K₂PtSe₂ [Immm], As dopant on a Se site
functional: the study of a defect in HSE06 (on r2SCAN+rVV10's structures)
defect acceptor ionization energy E_A − E_V calculated with HSE06: 1.33 eV
min(E_T − E_V, E_C − E_T) for the deepest defect level in HSE06: 0.67 eV

Be₂Sn₂As₃P [C2], Cr dopant on a Sn site
functional: the study of a defect in HSE06 (with r2SCAN's lattice and size correction)
defect acceptor ionization energy E_A − E_V calculated with HSE06: 0.38 eV
min(E_T − E_V, E_C − E_T) for the deepest defect level in HSE06: 0.38 eV

Ga₇AlP₈ [F4̄3m], Mn dopant on a Ga site
functional: the study of a defect in HSE06 (with r2SCAN's lattice and size correction)
defect acceptor ionization energy E_A − E_V calculated with HSE06: 0.46 eV
min(E_T − E_V, E_C − E_T) for the deepest defect level in HSE06: 0.46 eV

CdZn₄Te₄Se [Imm2], F dopant on a Te site
functional: the study of a defect in HSE06 (with r2SCAN+rVV10's lattice and size correction)
defect acceptor ionization energy E_A − E_V calculated with HSE06: 1.36 eV
min(E_T − E_V, E_C − E_T) for the deepest defect level in HSE06: 0.68 eV
E_C − E_D for F (HSE06): 0.68 eV

BeZnSi2As4 [I-4], S on As's site
functional: the study of a defect in HSE06 (with r2SCAN's lattice and size correction)
defect acceptor ionization energy E_A − E_V calculated with HSE06: 1.56 eV
min(E_T − E_V, E_C − E_T) for the deepest defect level in HSE06: 0.31 eV
E_C − E_D for S (HSE06): 0.31 eV

AsSe₂ [C2], As vacancy
functional: the study of a defect in HSE06 (with r2SCAN+rVV10's lattice and size correction)
defect acceptor ionization energy E_A − E_V calculated with HSE06: 1.12 eV
HSE06 energy separation between the deepest arsenic vacancy level and the nearer band edge: 0.67 eV
depth of the defect donor level from the conduction band edge (HSE06 hybrid functional): 0.67 eV

ZnH2C4O4 [C2/c], Cu on Zn's site
functional: the study of a defect in HSE06 (with r2SCAN's lattice and size correction)
defect acceptor ionization energy E_A − E_V calculated with HSE06: 3.98 eV
min(E_T − E_V, E_C − E_T) for the deepest defect level in HSE06: 0.79 eV

Zn₃WN₄ [Pmn2₁], O dopant on a N site
functional: the study of a defect in HSE06 (with r2SCAN+rVV10's lattice and size correction)
defect acceptor ionization energy E_A − E_V calculated with HSE06: 3.68 eV
min(E_T − E_V, E_C − E_T) for the deepest defect level in HSE06: 0.77 eV
HSE06 dopant donor ionization energy E_C − E_D: 0.77 eV

skippenite (Bi₂TeSe₂), Na dopant on a Bi site
functional: the study of a defect in HSE06 (with r2SCAN+rVV10's lattice and size correction)
defect acceptor ionization energy E_A − E_V calculated with HSE06: 0.08 eV
min(E_T − E_V, E_C − E_T) for the deepest defect level in HSE06: 0.08 eV

Al₄Sb₃As [P4̄3m], vanadium dopant on an Al site
functional: the study of a defect in HSE06 (in r2SCAN+rVV10's lattice)
defect acceptor ionization energy E_A − E_V calculated with HSE06: 0.89 eV
min(E_T − E_V, E_C − E_T) for the deepest defect level in HSE06: 0.55 eV

SbAsO₄ [P2₁/m], Se dopant on an As site
functional: the study of a defect in HSE06 (with r2SCAN+rVV10's lattice and size correction)
defect acceptor ionization energy E_A − E_V calculated with HSE06: 2.13 eV
min(E_T − E_V, E_C − E_T) for the deepest defect level in HSE06: 2.13 eV
HSE06 dopant donor ionization energy E_C − E_D: 2.68 eV

MoSeS [P-3m1], Fe on Mo's site
functional: the study of a defect in HSE06 (with r2SCAN+rVV10's lattice and size correction)
defect acceptor ionization energy E_A − E_V calculated with HSE06: 0.56 eV
min(E_T − E_V, E_C − E_T) for the deepest defect level in HSE06: 0.56 eV

KLaSi(CN₂)₄ [P2₁2₁2], O dopant on a N site
functional: the study of a defect in HSE06 (with r2SCAN+rVV10's lattice and size correction)
defect acceptor ionization energy E_A − E_V calculated with HSE06: 2.45 eV
min(E_T − E_V, E_C − E_T) for the deepest defect level in HSE06: 2.45 eV
HSE06 dopant donor ionization energy E_C − E_D: 2.84 eV

LaSeS [P2₁/c], La vacancy
functional: a hydrogen-like model (on r2SCAN's band mass)
remark: a hydrogen-like estimate
defect acceptor ionization energy E_A − E_V calculated with HSE06: 0.00 eV
min(E_T − E_V, E_C − E_T) for the deepest defect level in HSE06: 0.04 eV

Be₂Sn₂AsP₃ [C2], Nb dopant on a Sn site
functional: the study of a defect in HSE06 (with r2SCAN's lattice and size correction)
defect acceptor ionization energy E_A − E_V calculated with HSE06: 0.85 eV
min(E_T − E_V, E_C − E_T) for the deepest defect level in HSE06: 0.63 eV
E_C − E_D for Nb (HSE06): 1.27 eV

Ge₄SeS₃ [P1̄], P dopant on a S site
functional: the study of a defect in HSE06 (with r2SCAN+rVV10's lattice and size correction)
defect acceptor ionization energy E_A − E_V calculated with HSE06: 0.17 eV
min(E_T − E_V, E_C − E_T) for the deepest defect level in HSE06: 0.17 eV

Cu₂MgSiSe₃S [Cm], P dopant on a Se site
functional: the study of a defect in HSE06 (with r2SCAN's lattice and size correction)
defect acceptor ionization energy E_A − E_V calculated with HSE06: 0.67 eV
min(E_T − E_V, E_C − E_T) for the deepest defect level in HSE06: 0.67 eV

Bi₂GeO₅ [Cmc2₁], Po dopant on a Bi site
functional: the study of a defect in HSE06 (with r2SCAN+rVV10's lattice and size correction)
defect acceptor ionization energy E_A − E_V calculated with HSE06: 3.50 eV
min(E_T − E_V, E_C − E_T) for the deepest defect level in HSE06: 0.29 eV
HSE06 dopant donor ionization energy E_C − E_D: 0.29 eV

AgCuCdSiTe₄ [I4̄], Cr dopant on a Si site
functional: the study of a defect in HSE06 (with r2SCAN+rVV10's lattice and size correction)
defect acceptor ionization energy E_A − E_V calculated with HSE06: 0.50 eV
min(E_T − E_V, E_C − E_T) for the deepest defect level in HSE06: 0.50 eV

XeTe2O2F10 [P21/c], Ta on Te's site
functional: the study of a defect in HSE06 (with r2SCAN+rVV10's lattice and size correction)
defect acceptor ionization energy E_A − E_V calculated with HSE06: 1.98 eV
min(E_T − E_V, E_C − E_T) for the deepest defect level in HSE06: 1.98 eV

AuSO₄ [Pbca], Hg dopant on an Au site
functional: the study of a defect in HSE06 (with r2SCAN+rVV10's lattice and size correction)
defect acceptor ionization energy E_A − E_V calculated with HSE06: 2.09 eV
min(E_T − E_V, E_C − E_T) for the deepest defect level in HSE06: 1.16 eV
HSE06 dopant donor ionization energy E_C − E_D: 2.40 eV

GaAlSe3 [Cc], Ge on Al's site
functional: the study of a defect in HSE06 (with r2SCAN+rVV10's lattice and size correction)
defect acceptor ionization energy E_A − E_V calculated with HSE06: 1.52 eV
min(E_T − E_V, E_C − E_T) for the deepest defect level in HSE06: 1.01 eV
E_C − E_D for Ge (HSE06): 1.01 eV

zinc-blende CdTe [F-43m], interstitial O
functional: the study of a defect in HSE06 (with r2SCAN's lattice and size correction)
defect acceptor ionization energy E_A − E_V calculated with HSE06: 1.42 eV
min(E_T − E_V, E_C − E_T) for the deepest defect level in HSE06: 0.10 eV

As2Te2S [R-3m], Pb on As's site
functional: a hydrogen-like model (on r2SCAN+rVV10's band mass)
remark: a hydrogen-like estimate
defect acceptor ionization energy E_A − E_V calculated with HSE06: 0.00 eV
min(E_T − E_V, E_C − E_T) for the deepest defect level in HSE06: 0.00 eV

Er4Zr3O12 [P-1], Er vacancy
functional: the study of a defect in HSE06 (with r2SCAN's lattice and size correction)
remark: 4f levels left out
defect acceptor ionization energy E_A − E_V calculated with HSE06: 1.62 eV
min(E_T − E_V, E_C − E_T) for the deepest defect level in HSE06: 1.62 eV

Ca2Ge7O16 [P-4b2], Sb on Ge's site
functional: the study of a defect in HSE06 (with r2SCAN's lattice and size correction)
defect acceptor ionization energy E_A − E_V calculated with HSE06: 3.82 eV
min(E_T − E_V, E_C − E_T) for the deepest defect level in HSE06: 1.28 eV
HSE06 dopant donor ionization energy E_C − E_D: 1.28 eV

Sn₂WO₅ [P2₁/c], interstitial H
functional: the study of a defect in HSE06 (with r2SCAN+rVV10's lattice and size correction)
defect acceptor ionization energy E_A − E_V calculated with HSE06: 2.67 eV
min(E_T − E_V, E_C − E_T) for the deepest defect level in HSE06: 0.86 eV
HSE06 donor ionisation energy of interstitial hydrogen (level below E_C): 0.86 eV
H⁺ interstitial formation energy at the valence band edge with respect to gas-phase H₂ (HSE06 hybrid functional): -0.90 eV

MgBeTe2 [I-42d], Fe on Mg's site
functional: the study of a defect in HSE06 (with r2SCAN+rVV10's lattice and size correction)
defect acceptor ionization energy E_A − E_V calculated with HSE06: 2.25 eV
min(E_T − E_V, E_C − E_T) for the deepest defect level in HSE06: 0.60 eV

InTa₇O₁₉ [P6̄c2], Ge dopant on an In site
functional: the study of a defect in HSE06 (with r2SCAN's lattice and size correction)
defect acceptor ionization energy E_A − E_V calculated with HSE06: 1.90 eV
min(E_T − E_V, E_C − E_T) for the deepest defect level in HSE06: 1.72 eV
E_C − E_D for Ge (HSE06): 1.72 eV

Ba₇Bi₄O [C2/m], interstitial S
functional: the study of a defect in HSE06 (with r2SCAN+rVV10's lattice and size correction)
defect acceptor ionization energy E_A − E_V calculated with HSE06: 0.44 eV
min(E_T − E_V, E_C − E_T) for the deepest defect level in HSE06: 0.44 eV

double perovskite Sr₂LaBiO₆, interstitial H
functional: the study of a defect in HSE06 (with r2SCAN+rVV10's lattice and size correction)
defect acceptor ionization energy E_A − E_V calculated with HSE06: 2.59 eV
min(E_T − E_V, E_C − E_T) for the deepest defect level in HSE06: 1.08 eV
HSE06 donor ionisation energy of interstitial hydrogen (level below E_C): 1.08 eV
H⁺ interstitial formation energy at the valence band edge with respect to gas-phase H₂ (HSE06 hybrid functional): -2.08 eV

I-phase Cu₂MoS₄, Nb dopant on a Mo site
functional: the study of a defect in HSE06 (with r2SCAN+rVV10's lattice and size correction)
defect acceptor ionization energy E_A − E_V calculated with HSE06: 0.41 eV
min(E_T − E_V, E_C − E_T) for the deepest defect level in HSE06: 0.41 eV